DFT results

La7GdO12 in I212121, (011) surface, ending in LaO2 over O, 2 La, O, LaO2 and La4O6, from the bulk band edges by DFT-r2SCAN → electron affinity 0.54 eV
monoclinic Al1 Cu1 Se1 Te1(010) in Cc, top layer Cu, then AlTeSe, from the bulk band edges by DFT-r2SCAN → electron affinity 3.70 eV
monoclinic O3 V1(001) in C2/m, top layer O, then O, from the bulk band edges by r2SCAN+rVV10 → electron affinity 7.05 eV
triclinic Mg1 Mo3 S4(010) in P-1, top layer S, then S and Mg, from the bulk band edges by DFT-HSE06 → electron affinity 3.29 eV